Simulation summary

near-interface V_As in a pseudomorphic In₀.₅Ga₀.₅P/GaAs(001) heterostructure, depth 4.9 Å in GaAs from interface 1, 4 Ga nearest neighbours by DFT-HSE06 (remark: one site in one model; a metastable level; the defect moves or rebonds away from this site; not converged with the cell's size; this method missed its lab check; includes rebonding) → ε_vert(-1→-2) − E_VBM(GaAs) 1.63 eV, relaxation energy after the vertical transition from charge -1 to -2 0.46 eV, ε_vert(-2→-1) − E_VBM(GaAs) 0.38 eV, relaxation energy after the vertical transition from charge -2 to -1 0.79 eV, mass-weighted distortion ΔQ (-1/-2) 18.7 amu^½ Å
near-interface V_Ga at HfO₂/GaAs(110), interface 2 (lower GaAs (110) vs HfO₂), 7.1 Å into GaAs, site with 4 As bonds by DFT-HSE06 (remark: one site in one model; a metastable level; the defect moves or rebonds away from this site; this method missed its lab check) → ε_vert(+3→+2) − E_VBM(GaAs) 0.66 eV, relaxation energy after the vertical transition from charge +3 to +2 0.33 eV, ε_vert(+2→+3) − E_VBM(GaAs) -0.21 eV, relaxation energy after the vertical transition from charge +2 to +3 0.54 eV, mass-weighted distortion ΔQ (+3/+2) 5.4 amu^½ Å